First-principles data

AlN (P6₃mc), WZ, (10-10)[0001] shear loading, other σ_ij = 0 by DFT-r2SCAN (remark: past the first instability in r2SCAN) -> d(Al–N) of the most stretched bond at shear strain γ = 28% 2.032 Å, d(Al–N) of the most stretched bond at shear strain γ = 31.5% 2.037 Å, d(Al–N) of the most stretched bond at shear strain γ = 32.4% 2.036 Å, d(Al–N) of the most stretched bond at shear strain γ = 33.2% 2.009 Å